Computed values

Compound & Symmetry & Theory & D_calc [g cm⁻³] & Energy above the convex hull of competing phases [meV per atom] & Cohesive energy [eV per atom] & Electronic density of states at the Fermi level N(EF) [per eV per atom] \\
\hline
Ta2S & P4/nmm, No. 129 & r2SCAN+rVV10 & 12.90 & 50 & 7.28 & 0.61 \\
Heusler Rh2MnPb & - & r²SCAN & 12.10 & 0 & 4.52 & 0.32 \\